Calculated properties

Crystal & System & Method & Remark & Result \\
\hline
gaseous CH2ClBr⁻ & doublet, in loosely held pieces, anion of: bromochloromethane & ωB97X-D3(BJ) & - & Hirshfeld spin population on the Cl atom 0.17; Hirshfeld spin population on the Br atom 0.00 \\
adsorbate-free W(100) & one impact of a neutral 8 eV He atom, incident along the normal, on a line that passes 0.19 Å from W 1.5 Å below the top and 0.21 Å from W 4.7 Å below the top, slab at 0 K, depths below the host's highest atom, negative above it & r2SCAN molecular dynamics & one trajectory, not a mean & depth of the projectile (at 22.7 fs) 0.12 Å; depth of the projectile (at 27.7 fs) -0.41 Å; depth of the projectile (at 31.8 fs) -0.98 Å; depth of the projectile (at 35.5 fs) -1.59 Å; depth of the projectile (at 42.5 fs) -2.79 Å; depth of the projectile (at 46 fs) -3.40 Å \\
bare Cu(111) slab & Ge atom (bonded to 4 F, and to Cu of the surface) of intact adsorbed GeF4, surface coverage 1.14 nm⁻² & r2SCAN+rVV10 & at best metastable, as a reacted form is lower & shortest bond length Ge-F 1.71 Å; longest bond length Ge-F 1.97 Å; bond length Ge-Cu (to the surface) 2.31 Å; height above the adsorbate-free surface's top heavy atom 2.1 Å \\
freestanding (-101)-oriented monoclinic HfO2 (P21/c) thin film with a thickness of 8 cation layers & double-sided H2O adsorption, 4 per side per 35 Å² cell & one-shot HSE06 on r2SCAN+rVV10 orbitals and geometries & the same calculation in r2SCAN+rVV10 missed its lab check & surface energy (mean of both faces, relative to the crystal and free H2O at 0 K) -0.38 J/m²; energy change from the bare film (per H2O taken up, negative if favorable) -1.004 eV \\
amorphous In-Ga-Zn-O (In:Ga:Zn = 1:4:1) & O atom (neighbours Ga at 1.87 Å (which has 4 O), Zn at 1.92 Å (3 O), Ga at 2.08 Å (5 O), Zn at 2.36 Å (4 O); 3.15 Å from the defect) at an O vacancy holding one H (charge 0; as H on metal; the missing O was bonded to 2 Ga and 1 Zn; nearest metals Ga at 1.7 Å, Ga at 2.0 Å, Zn at 2.2 Å, Ga at 3.3 Å and Ga at 3.3 Å) & HSE06 on r2SCAN geometries & not checked against measurements; a learned potential made the glass; it may ionize in a larger cell; this form is never the stable one in HSE06 & isotropic ¹⁷O hyperfine coupling -76.0 MHz; principal ¹⁷O hyperfine value (smallest in size) -67.3 MHz; principal ¹⁷O hyperfine value (middle in size) -67.7 MHz; principal ¹⁷O hyperfine value (largest in size) -93.1 MHz \\
substitutional Nb on the Li site at the 180° (11-20) domain wall of LiTaO3 (R3c) & Y-wall, charge state +4, defect site (0.25, 0.25, 0.25) in rhombohedral coordinates of the non-polar reference structure, 81 Å² wall area per defect & HSE06 on r2SCAN+rVV10 geometries & not checked against measurements & barrier for the same area of wall without the defect 0.099 eV \\
amorphous MoO3 with 4.1 OH per nm² (a model of molybdenum's native oxide) versus amorphous Si3N4 with 4.3 NH2 and 4.3 NH per nm² & initial uptake of MoF6 with no inhibitor, P_prec = 10 Pa & transition-state theory on rev-vdW-DF2//r2SCAN+rVV10 (no better than guessing on published processes) & this method missed its lab check on sticking probabilities; first steps on ideal surfaces, not a film's selectivity; one patch of a glass that a learned potential made; the limits are for a further step that takes 1 s or no time; the slab has a lower form; this approach missed its lab check on selectivity; uptake on oxidised Mo is rough & lower limit of log10 of the uptake rate on oxidised Mo over that on Si3N4 (250 °C) -10.5; lower limit of log10 of the uptake rate on oxidised Mo over that on Si3N4 (400 °C) -7.8; lower limit of log10 of the uptake rate on oxidised Mo over that on Si3N4 (550 °C) -6.1; upper limit of log10 of the uptake rate on oxidised Mo over that on Si3N4 (250 °C) -3.3; upper limit of log10 of the uptake rate on oxidised Mo over that on Si3N4 (400 °C) -2.0; upper limit of log10 of the uptake rate on oxidised Mo over that on Si3N4 (550 °C) -1.2 \\
amorphous In-Ga-Zn-O (In:Ga:Zn = 1:3:6) & Zn atom (bonded to 4 O; 2.56 Å from the defect) at interstitial H (charge -1; as a hydroxyl; nearest metals Zn at 2.5 Å, Zn at 2.6 Å, In at 2.7 Å, Ga at 3.0 Å and Zn at 3.0 Å) & HSE06 on r2SCAN geometries & such values missed their lab check; a learned potential made the glass; it may ionize in a larger cell; metals trap two of the electrons, and in HSE06 such forms are almost never as stable as charge +1; includes a lasting rearrangement of the glass; the sign means little, as η is near 1 & quadrupole coupling C_Q of ⁶⁷Zn -26.5 MHz \\